Zn$_5$AgPd$_2$ in I4/mmm, #139 | r2SCAN | electrons per atom (filled shells, Pd 4d): 9.6 | band centre from the Fermi level (filled shells, Pd 4d): -3.31 eV | electrons per atom (filled shells, Ag 4d): 9.9 | band centre from the Fermi level (filled shells, Ag 4d): -5.55 eV | electrons per atom (filled shells, Zn 3d): 10 | band centre from the Fermi level (filled shells, Zn 3d): -7.71 eV
EuZn₂As₂ in P3̄m1 | r2SCAN | shear modulus: 37.8 GPa | Young's modulus: 94.5 GPa | Poisson ratio: 0.25 | density: 6.64 g/cm³ | hydrostatic bulk modulus: 62.8 GPa | universal anisotropy index: 0.36
NiZr$_2$Si in Amm2, #38 | r2SCAN | field gradient Vzz (Ni): 2.67 ×10²¹ V/m² | field gradient's asymmetry (Ni): 0.01 | quadrupole coupling size (Ni): 10.5 MHz | highest NQR line (Ni): 5.24 MHz | field gradient Vzz (Si): 0.23 ×10²¹ V/m² | field gradient's asymmetry (Si): 0.99
RaNa$_2$Cl$_4$ in Cmcm, #63 | r2SCAN + spin-orbit coupling | valence spin splitting: 0.00 meV | valence spin splitting coefficient α: 0.00 eV Å | conduction spin splitting: 0.00 meV | conduction spin splitting coefficient α: 0.00 eV Å
IrRuLi$_4$O$_6$ in C2, #5 | r2SCAN shifted to the HSE06 gap | refractive index at long wavelengths: 3.33 | electronic permittivity: 11.1 | birefringence at long wavelengths: 1.367 | birefringence at 589 nm: 1.655 | onset of direct absorption at 1 per μm: 1.14 eV | calculated onset above band gap: 0.08 eV
IrCoBaGe$_2$ in I$\bar{4}$m2, #119 | r2SCAN | mean Bader charge (Ba): 1.29 e | mean Bader charge (Co): -0.01 e | mean Bader charge (Ir): -0.96 e | mean Bader charge (Ge): -0.16 e
InZr$_3$N in C2/m, #12 | r2SCAN | states at the Fermi level per eV per atom of its element (Zr 4d): 0.48 | states at the Fermi level per eV per atom of its element (In 5s): 0.030 | states at the Fermi level per eV per atom of its element (In 5p): 0.23 | states at the Fermi level per eV per atom of its element (N 2p): 0.035
Ga$_4$InMg$_2$ in P1, #1 | r2SCAN | electrons per atom (filled shells, In 5s): 1.2 | band centre from the Fermi level (filled shells, In 5s): -5.12 eV | electrons per atom (filled shells, In 5p): 2.1 | band centre from the Fermi level (filled shells, In 5p): -3.41 eV | electrons per atom (filled shells, Ga 4s): 1.2 | band centre from the Fermi level (filled shells, Ga 4s): -6.20 eV
Ba4Sr2La2Co4O15 in Cc | r2SCAN | Curie Weiss temperature: -247 K
HfZrCr4 in F222 | r2SCAN | elastic constant (C44): 70.1 GPa | elastic constant (C55): 66.9 GPa | elastic constant (C66): 53.5 GPa
PdCrTe6 in P-1 | r2SCAN+rVV10 | largest spin moment within a sphere: 2.79 μB
SbSiSe$_3$ in R$\bar{3}$, #148 | r2SCAN+rVV10 | mean electron mass: 0.20 m_e
NiLiP$_4$O$_{12}$ in Cc, #9 | r2SCAN+U | calculated band gap: 0.9 eV
HgAg$_2$GeS$_4$ in I$\bar{4}$2m, #121 | r2SCAN | gap slope with pressure: 32.7 meV/GPa | calculated gap slope with log volume: -1.99 eV | calculated least direct gap slope with log volume: -1.99 eV | hydrostatic bulk modulus: 60.9 GPa
BaCm$_2$Si$_3$O$_{10}$ in P2$_1$/m, #11 | r2SCAN | electrons per atom (filled shells, Si 3p): 0.9 | band centre from the valence band top (filled shells, Si 3p): -4.85 eV | electrons per atom (filled shells, O 2p): 5.1 | band centre from the valence band top (filled shells, O 2p): -3.18 eV
cobalt cyanamide (CoCN$_2$) in P6$_3$/mmc, #194 | r2SCAN | hole mass (in the ab plane): 4.0 m_e | hole mass (along c): 1.0 m_e